Calculations on a sheet of WMoSe3Te (-1.5% uniaxial strain along a shortest lattice vector) with DFT (PBE) (remark: doubtful) yield a VBM depth below vacuum of 5.2 eV.
With PBE+D4, we obtain for an isolated sheet of As2S3 (uniaxial strain of -2% in the sheet plane, transverse to the shortest primitive vector) a VBM depth below vacuum of 5.7 eV.
With DFT (LDA), we obtain for an isolated sheet of GaBiTe3 (in the BiSbTe3 lattice) (remark: doubtful) a VBM depth below vacuum of 4.7 eV.
With DFT (PBE), we obtain for an isolated sheet of VS2 a VBM depth below vacuum of 6.1 eV.
With revPBE, we obtain for an isolated sheet of NbBiS2Se2 a VBM depth below vacuum of 5.7 eV.
Calculations on a sheet of W2MoS6 with DFT (r2SCAN) yield a VBM depth below vacuum of 5.9 eV.
With PBE+D3, we obtain for an isolated sheet of SnS2 (+2% in-plane biaxial strain) a VBM depth below vacuum of 7.0 eV.
With HSE06@PBE, we obtain for an isolated sheet of Ga3Se2S (+1.5% in-plane biaxial strain) a VBM depth below vacuum of 6.4 eV.
With PBE+D3, we obtain for a sheet of MgCdI4 a VBM depth below vacuum of 6.1 eV.
Calculations on an isolated sheet of MoO3 (-2% in-plane biaxial strain) with WC yield a VBM depth below vacuum of 8.1 eV.
With HSEsol, we obtain for an isolated sheet of CoBrCl (+1.5% in-plane biaxial strain) a VBM depth below vacuum of 7.2 eV.
With DFT (r2SCAN), we obtain for an isolated sheet of ordered AlTe0.25Se0.5S0.25 (remark: doubtful) a VBM depth below vacuum of 5.7 eV.
With WC, we obtain for a sheet of GeSb2Se2Te2 (remark: doubtful) a VBM depth below vacuum of 5.8 eV.
With DFT (PBE), we obtain for an isolated sheet of WSTe (remark: doubtful) a VBM depth below vacuum of 4.3 eV.
With WC, we obtain for an isolated sheet of GeS (in the GeSe lattice) a VBM depth below vacuum of 5.3 eV.
With hybrid DFT (HSE06), we obtain for an isolated sheet of PtZr2Se6 a VBM depth below vacuum of 5.6 eV.